Computed values

We ran r²SCAN on B substituting for C (site 2 of 2) in Ta4AuC3 (P63/mmc) (16.7% B) and found that its a is 3.150 angstrom, its cell length c is 24.30 angstrom, its mean dopant–neighbour distance over the 6 closest atoms is 2.230 angstrom and its change in average atomic volume is 0.939 %.
When a Sb-on-Si substitution in Al$_{2}$SiO$_{5}$ (Pnnm) (1 out of 4) is calculated with GGA-PBEsol, the ΔE$_{sub}$ is 7.2 eV.
We ran r²SCAN on an Ag-on-Pt substitution in Ti$_{2}$Pt$_{2}$InBi (Fdd2) (1 out of 8) and found that its net spin magnetisation per cell is 1 μB and its maximum site-projected spin moment is 0.821 μB.
We ran MACE-MPA-0 (machine-learned potential) on YLuSc$_{2}$Ta$_{4}$O$_{16}$ (C2) and found that its shear modulus (VRH average) is 60.54 GPa, its E$_{VRH}$ is 161.2 GPa, its Γ-point frequency of the computational cell's topmost phonon branch is 795.2 cm-1, its enthalpy of mixing ΔH$_{mix}$ from the C2 end members LuScTa$_{2}$O$_{8}$ and YScTa$_{2}$O$_{8}$ is 0.582 meV/atom, its isotropic Poisson ratio (VRH) is 0.331 and its v$_{L}$ (polycrystal) is 5.548 km s⁻¹.
In the lab, TaSi2 (P6222) shows a work function of 4.71 eV (298 K). When a (11$\bar{2}$0)-oriented surface of hexagonal tantalum disilicide (t$_{film}$ = 3.2 Å) is calculated with HSE, the work function φ is 4.4 eV.
We ran PET-OMat-S (machine-learned potential) on CdHg4SSe4 (I-4m2) and found that its average volume per atom is 30 A^3/atom.
We ran r²SCAN on PtNi$_{2}$Cu$_{5}$ (I4/mmm) and found that its heat of formation is 0.0 eV/atom.
We ran r2SCAN+SOC on the (001) surface of Au5Cu2 (C2/c) (10.9 Å film) (remark: doubtful: the cells may differ in a second way, such as a distortion that only some of them made, so their differences needn't come from the stated change) and found that its work function φ is 5.0 eV.
When a sheet of HfTiSnS6 (R3) (1 layer) is calculated with MS1 (remark: doubtful), the E$_{vac}$ − E$_{CBM}$ is 5.8 eV.
When Au substituting for Al (6-fold site) in Ca2Al2O5 (Ima2) (1 in 8) is calculated with HSE03, the computed largest eigenvalue gap in the neighborhood of the Fermi level is 3.506 eV and the computed highest occupied to lowest unoccupied eigenvalue gap is 3.506 eV.
When the (010) surface of Y2Ni2Sn (Immm) (11.1 Å film) is calculated with r²SCAN, the DOS near E$_{F}$ (about ±0.2 eV) is 0.671 states/eV per atom.
When ZrMn3In6 (Pm) is calculated with PET-OMat-S (machine-learned potential), the shear modulus (VRH average) is 26.64 GPa, the E$_{VRH}$ is 69.31 GPa, the Γ-point frequency of the computational cell's topmost phonon branch is 182.9 cm-1, the enthalpy of mixing ΔH$_{mix}$ from the P4/m end members Mn$_{2}$In$_{3}$ and Zr$_{2}$In$_{3}$ is 5.341 meV/atom, the isotropic Poisson ratio (VRH) is 0.301 and the v$_{L}$ (polycrystal) is 3.489 km s⁻¹.
When a (100) thin film of PdAgF$_{4}$ (~11 Å thick ({110} of the parent tetragonal lattice)) is calculated with HSE03, the computed E$_{gap}$ is 0.0 eV.
We ran r²SCAN on a neutral As-site vacancy in Sc$_{5}$As$_{3}$ (P6$_{3}$/mcm) (calculated in a cell of 32 atoms) and found that its average outward movement of the atoms coordinating the defect site is 0.001 angstrom and its maximum host-atom displacement Δr$_{max}$ is 0.114 angstrom.
We ran LDA on beta-As2Te3 (R-3m) and found that its computed highest occupied to lowest unoccupied eigenvalue gap is 0.184 eV.
When K₂MnH₆ (Fm-3m, #225) is calculated with GGA-PBEsol (remark: doubtful), the hole effective mass m$_{h}$* harmonically averaged over directions is 2.909 m_0.
When a (10$\bar{1}$0)-oriented surface of Ta$_{2}$Ni$_{3}$Al (P6$_{3}$/mmc) (t$_{film}$ = 12.6 Å) is calculated with v2-sregTM, the work function φ is 4.4 eV.
We ran HISS on Ti$_{6}$Ga$_{2}$C (Fm$\bar{3}$m) and found that its DOS near E$_{F}$ (about ±0.2 eV) is 0.381 states/eV per atom, its spin polarization P close to the Fermi level is -28.44 % and its maximum site-projected spin moment is 0.700 μB.
When Zn substituting for Ga (site 2 of 3) in La2IrPt3Ga4 (C222) (1 in 12) is calculated with MS-B86bl, the DOS near E$_{F}$ (about ±0.4 eV) is 0.554 states/eV per atom.
We ran GGA-PBEsol on a neutral Zn vacancy (8-fold site) in La3Ag5Zn6 (C2/m) (28-atom cell) and found that its DOS near E$_{F}$ (about ±0.4 eV) is 0.618 states/eV per atom.
We ran r2SCAN+D3(BJ)-ATM on Nb$_{3}$Rh$_{7}$ (C2/m) and found that its heat of formation is -0.5 eV/atom.
We ran HSE on a (100)-oriented surface of Ga$_{3}$N$_{2}$P (Imm2) (t$_{film}$ = 10.2 Å) and found that its computed direct gap E$_{g}$,dir is 2.571 eV.
We ran HSE on a neutral O-site vacancy (next to 2 Zn) in Sr$_{2}$ZnO$_{3}$ (Immm) (calculated in a cell of 30 atoms) and found that its computed largest eigenvalue gap in the neighborhood of the Fermi level is 1.349 eV and its computed highest occupied to lowest unoccupied eigenvalue gap is 0.589 eV.
We ran SevenNet-l3i5 (machine-learned potential) on a neutral Ti-on-Rh antisite in Ti2Fe2IrRhAl2 (P-4m2) (32-atom cell, from the pure elements) and found that its defect formation energy is 1.8 eV.